Computed values

At the rev-vdW-DF2 level, a lone Pt adatom on Ti-terminated TiN(111) with nothing else adsorbed (remark: the program warned about an electronic state) shows a closest Ti separation at the diffusion saddle point (lowest-barrier hop) of 2.42 Å, a Δz from the clean surface's topmost atom, at the saddle point of the hop with the lowest activation energy of 1.88 Å, a net Bader charge at the saddle point of the lowest-energy hopping path of -1.11 e and an absolute Hirshfeld spin moment of the adatom at the saddle point of the easiest hop of 0.02 μB.